Compound; Space group; Method; Remark; Theoretical band gap [eV]; experiment
LiTm2PS2; P-3m1; HSE06 hybrid DFT; 4f levels left out; 1.24; -
KSnCl3; R3c; r2SCAN+rVV10; -; 2.42; -
Ca2AgTa3O10; I-4m2; DD-r2SCANH with spin-orbit coupling; -; 3.45; -
LiBiO2; P2/c; r2SCAN meta-GGA; -; 2.83; -
CuPt-ordered InGaAs2; R3m; HSE06 hybrid DFT; -; 0.50; Ga0.5In0.5As (alloy, F-43m): band gap 0.81 eV
MgP2O6; P43212; r2SCAN meta-GGA; -; 6.23; -
Li2Pb2Te3; R-3m; HSE06 hybrid DFT; -; 1.49; -
BaZnO2; I-42d; evGW0; -; 4.69; -
LaRuOsGe2; I-4m2; r2SCAN+rVV10; -; 0.00; -
NaTaXe2Cl6; Fm-3m; DD-r2SCANH with spin-orbit coupling; -; 4.88; -
Ba2LaAsO6; Fm-3m; HSE06 hybrid DFT; -; 5.65; -
Ca3AsN; Imma; HSE06 hybrid DFT; -; 1.64; -
RbKPdC2; P3m1; HSE06 hybrid DFT; -; 2.36; -
YRu2Si2; I4/mmm; DFT (PBE); -; 0.00; -
LuWSe2Br3; P3; r2SCAN+rVV10; -; 1.55; -
CsTl3(TeO3)2; P2_1; G0W0 with spin-orbit coupling; -; 4.16; -